First-principles data

[r²SCAN+rVV10] NiIrGa3 [P3m1], (10-10) surface, no spin: surface formation energy = 1.5 J/m2
[r2SCAN meta-GGA] Co2OsAl3 [P-3m1], (11-20)-oriented surface: surface formation energy = 2.5 J/m2
[r2SCAN meta-GGA] YFe3Si2 [P6/mmm], (21-31)-oriented surface: surface formation energy = 2.0 J/m2
[r2SCAN meta-GGA] MgWN2 [P21/m], (10-1) surface: surface formation energy = 1.2 J/m2
[r2SCAN meta-GGA] alpha-ThSiO4, (310)-oriented surface: surface formation energy = 1.1 J/m2
[r2SCAN meta-GGA] ZrMnZn4 [F-43m], (331) surface: surface formation energy = 1.4 J/m2
[r2SCAN meta-GGA] CaAl3 [P63/mmc], (10-11)-oriented surface: surface formation energy = 0.9 J/m2
[r2SCAN meta-GGA] Ba24Sb7H(BO3)8 [Cm], (001) surface (remark: may be polar): surface formation energy = 0.6 J/m2